Simulation summary

hydroxylated α-cristobalite SiO2(101) (single silanols, 4.9 OH/nm²), band of the skeletal bend at CH bonded to two C and Ir (mixed with the antisymmetric Ir-C stretch of CH bonded to two C and Ir; the 2nd highest in wavenumber of 4 such; 2 modes per cell) at the reacting site after the step O-H* + Ir(MeCp)(chd) → O-Ir(chd)* + MeCpH (chd = 1,3-cyclohexadiene), 1.6 nm² cell by r2SCAN+rVV10 (remark: such values missed their lab check in r2SCAN+rVV10; the product may have lower forms; less sure, as it couples to atoms that were held) → lower end of the band's harmonic frequency range 616 cm⁻¹, highest harmonic normal-mode frequency within the band 639 cm⁻¹
otherwise H-saturated Si(110) surface, band of the Si-H stretch of SiH bonded to three Si (2 modes per cell) at the reacting site after the step Ga(CH3)3(g) → Ga(CH3)2* + CH3* (at two bonded surface atoms (bare Si and bare Si)), 1.3 nm² cell by r2SCAN+rVV10 (remark: the product may have lower forms) → lower end of the band's harmonic frequency range 2116 cm⁻¹, highest harmonic normal-mode frequency within the band 2142 cm⁻¹
amorphous InGaZnO4 with a surface OH density of 6.9 nm⁻², band of the umbrella of CH3 bonded to Al (2 modes per cell) at the reacting site after the step O-H* + AlMe3 → O-AlMe2* + CH4, 1.2 nm² cell by r2SCAN+rVV10 (remark: such values missed their lab check in r2SCAN+rVV10; one small patch, and a learned potential made the glass; the product may have lower forms) → lower end of the band's harmonic frequency range 1185 cm⁻¹, highest harmonic normal-mode frequency within the band 1202 cm⁻¹, ω_harm for an E-field along the surface normal 1202 cm⁻¹, harmonic wavenumber for an electric field parallel to the surface 1188 cm⁻¹
hydroxylated α-Al2O3(0001), with 15.3 bridging OH per nm², band of the bend of OH bonded to two Al (the 2nd highest in wavenumber of 3 such; 5 modes per cell) at the reacting site after the step O-H* + (O)2MoF4* → (O)3MoF3* + HF (earlier: MoF6 binds at O-H and loses F as HF, then the grafted group loses F as HF to another O-H), 1.4 nm² cell by r2SCAN+rVV10 (remark: such values missed their lab check in r2SCAN+rVV10; the product may have lower forms) → lower end of the band's harmonic frequency range 871 cm⁻¹, highest harmonic normal-mode frequency within the band 958 cm⁻¹, ω_harm for an E-field along the surface normal 878 cm⁻¹, harmonic wavenumber for an electric field parallel to the surface 910 cm⁻¹
hydroxylated monoclinic HfO2(-111), with 2.3 terminal OH and 2.3 bridging OH per nm², band of the bend of OH bonded to two Hf (the lower in wavenumber of 2 such; 2 modes per cell) at the reacting site before the step O-H* + Si(nPr)Cl3 → O-Si(nPr)Cl2* + HCl, 1.3 nm² cell by r2SCAN+rVV10 (remark: such values missed their lab check in r2SCAN+rVV10) → lower end of the band's harmonic frequency range 923 cm⁻¹, highest harmonic normal-mode frequency within the band 943 cm⁻¹
bare (0001)-oriented Ru, band of the umbrella of CH3 bonded to C (2 modes per cell) at the reacting site after the step AlMe2(OiPr) → AlMe(OiPr)* + Me*, 1.0 nm² cell by r2SCAN+rVV10 (remark: such values missed their lab check in r2SCAN+rVV10; the product may have lower forms) → lower end of the band's harmonic frequency range 1373 cm⁻¹, highest harmonic normal-mode frequency within the band 1391 cm⁻¹
bare Ir(111), band of the scissor of CH2 bonded to two C (2 modes per cell) at the reacting site after the step Ru(EtCp)2 → C14H17Ru* + H* (Ru(EtCp)2 dissociates at a C-H bond of an ethyl's CH3), 1.0 nm² cell by r2SCAN+rVV10 (remark: such values missed their lab check in r2SCAN+rVV10; the product may have lower forms) → lower end of the band's harmonic frequency range 1441 cm⁻¹, highest harmonic normal-mode frequency within the band 1447 cm⁻¹